First-principles data

SnLa3CsTe3 [Pm-3m, no. 221] by r2SCAN+rVV10 => E_f -1.4 eV per atom
CaGaAlSi [Cmcm] by DFT (r2SCAN) => E_f -0.4 eV per atom